Simulation summary

| Formula | Space group | Theory | Intrinsic resistivity at 300 K [μΩ cm] |
|---|---|---|---|
| CuPdLa2 | Amm2, no. 38 | PBEsol | 65.6 |